crystal & space group & functional & average distance d$_{avg}$ from Br to the 2 nearest atoms [Å] \\
\hline
KHfBr2Cl & Cmcm & r2SCAN meta-GGA & 2.782 \\
Ir2IBr5 & P1 & r2SCAN+rVV10 & 2.503 \\
Pb2CdO2BrCl & P-1 & r2SCAN+rVV10 & 2.867 \\
RbLiSnBr3Cl3 & P1 & HSE06 hybrid DFT & 2.690 \\
CsLiTeBr$_5$Cl & #1 & DFT (PBEsol) & 2.713 \\